crystal	space group	system	method	remark	result
gaseous ZnMe(OiPr)	-	name: isopropoxo(methyl)zinc	ωB97M-V//ωB97X-D3(BJ)	-	energy of the optimised cation relative to the vertically ionised molecule -0.37 eV
HfCp2Me2 adsorbed on amorphous SiO2 with 4.1 OH per nm²	-	coverage 0.69 per nm², intact	HSE06-D3//r2SCAN+rVV10	the same calculation in r2SCAN+rVV10 missed its lab check; one small patch, and a learned potential made the glass; the surface is metastable, as it has a lower form	adsorption energy E_ads (negative = exothermic) -1.33 eV
β-Si3N4(0001) with NH2 and NH coverages of 6.0 and 6.0 nm⁻²	-	band of the scissor of NH2 bonded to Si (3 modes per cell) at the reacting site before the step N-H* + Si(nPr)Cl3 → N-Si(nPr)Cl2* + HCl, lateral cell size 1.5 nm²	r2SCAN+rVV10	such values missed their lab check in r2SCAN+rVV10	intensity-weighted ⟨ν̃_harm⟩ 1529 cm^-1; harmonic vibrational frequency upon H-to-D isotopic substitution 1142 cm^-1
rhodium aluminide (RhAl)	Pm-3m, No. 221	random distribution of interstitial carbon, concentration of 11.8 per 100 host sites	PBEsol	a cell changed shape, which a film might not allow; not fully relaxed	DOS at E_F 0.35 states/(eV atom)
clean Cu(111)	-	reaction MeSO3H → O3SMe* + H* (by O-H scission; MeSO3H = methanesulfonic acid), lateral cell area: 0.88 nm²	r2SCAN+rVV10	-	Bader charge on the reacting Cu atom in the transition state -0.02 e; Bader charge on the reacting O atom in the transition state -1.29 e; Bader charge on the reacting H atom in the transition state 0.23 e
an isolated pair of neutral Ni and Pd atoms	-	lowest electronic state found, spin-unrestricted	scalar-relativistic r2SCAN	-	net number of unpaired spins at a separation of 1.6 Å 2; net number of unpaired spins at a separation of 1.8 Å 2; net number of unpaired spins at a separation of 2 Å 2
addition reaction WO2Cl2 + H2 → W(OH)2Cl2 in the gas phase	-	-	PW6B95-D3(BJ)//ωB97X-D3(BJ)	not checked against measurements; strong spin-orbit coupling is left out	enthalpy barrier at 298 K with respect to the free reactants on the singlet potential energy surface 243.5 kJ mol⁻¹
clean C54 TiSi2(001) surface	-	surface Ti atom (bonded to H and 8 Si, and to Si of the adsorbate; level with the adsorbate-free surface's top heavy atom) beside intact adsorbed trisilylamine, 0.64 nm⁻² coverage	RPBE ΔSCF on r2SCAN+rVV10 geometries	its lab check passed, but had no case like this; the thin slab distorts; the surface is metastable, as it has a lower form; at best metastable, as a reacted form is lower; a bond of the surface opens	Ti 2p3/2 binding energy shift relative to the substrate peak 0.44 eV
amorphous indium gallium zinc oxide with an atomic ratio of In:Ga:Zn = 3:1:2	-	O atom (bonded to 2 In, 1 Ga and 1 Zn; 2.51 Å from the defect) at an O vacancy (charge 0; the missing O was bonded to 3 In and 1 Zn; nearest metals Zn at 1.5 Å, In at 2.0 Å, In at 2.4 Å, In at 2.7 Å and In at 3.4 Å)	r²SCAN	not checked against measurements; a learned potential made the glass; includes a lasting rearrangement of the glass; with the core hole its sign may differ	O 1s binding energy shift in the initial-state approximation, relative to the O mean in the pristine film 0.30 eV; change in the atom's initial-state O 1s binding energy on introducing the defect 0.32 eV
a-HfO2 with a surface OH coverage of 6.7 per nm²	-	HfI4 adsorbed on a full inhibitor layer of bis(dimethylamino)dimethylsilane (bound by SiMe2(NMe2)2 + H* → SiC4H12N* + C2H7N; 1.7 per nm²), less one molecule per cell,, surface cell area 1.19 nm², p = 10 Pa	transition-state theory on ωB97M-V//r2SCAN+rVV10	not checked against measurements; one patch of a glass that a learned potential made; with estimated vibrations	log10 of the equilibrium site occupancy (fraction of sites) by the intact molecule at 250 °C, neglecting reactions -0.8
TlTe	I4/mcm	r2SCAN structure	HSE06	without dispersion, so weakly bound layers or chains may lie too far apart	average Fermi velocity 6.07 ×10⁵ m/s
monolayer WSe2 sandwiched between two MoSe2 monolayers in AbA BcB CbC registry (lettered from the bottom)	-	bottom-up stacking notation, uppercase anions, strained into a commensurate 1×1 cell	rev-vdW-DF2 with spin-orbit coupling	not checked against measurements	layer 2 contribution to the CBM (layers counted from the bottom) 36 %; layer 3 contribution to the CBM (layers counted from the bottom) 25 %
the gas-phase dissociation LaOF → LaF + O	-	-	B2GP-PLYP-D3(BJ)//ωB97X-D3(BJ)	not checked against measurements	bond strength (BDE, 0 K) 7.27 eV
single ruthenium adatom at the Ta-substituted A step (square microfacet) of Ru(0001), Ta in every third edge site	-	-	transition-state theory on r2SCAN+rVV10 with PBEsol's prefactor	this method missed its lab check on barriers; the program warned about an electronic state; the slab's magnetism may be an artefact; the added element's arrangement is assumed; the prefactor is assumed, and may be tenfold off	exchange rate per path for step descent at 25 °C 180000 s⁻¹; exchange rate per path for step descent at 100 °C 5.2e+06 s⁻¹; exchange rate per path for step descent at 250 °C 2.4e+08 s⁻¹; exchange rate per path for step descent at 400 °C 2e+09 s⁻¹
gas-phase dissociative electron attachment e⁻ + PH2Et → PH2 + C2H5⁻	-	-	ωB97M-V//ωB97X-D3(BJ)	not checked against measurements	thermodynamic threshold (T = 0 K) 3.21 eV
baddeleyite (zirconia)	-	O self-interstitial next to a H interstitial defect, charge +1, at a 3-fold site of O, C1 symmetry, local vibrational mode: the 3rd highest of 3, a bend or wag of H across its bond to O	r²SCAN	-	fractional contribution of the defect's hydrogen atom to the kinetic energy of the mode 0.73; fractional contribution to the kinetic energy of the mode from one oxygen atom located 1.48 Å from the defect oxygen 0.07; fractional contribution of the defect's oxygen atom to the kinetic energy of the mode 0.07; mode kinetic energy fraction on O at 0.97 Å from the defect's H 0.07